DFT results

[r2SCAN] CsYSnCl6 (space group P312, no. 149), (11-20) surface plane, 14.3 Å film: computed band gap = 4.0 eV
[PBEsol] ordered AlAs0.6Sb0.4 (space group R3m, no. 160): energy of formation = -0.3 eV/atom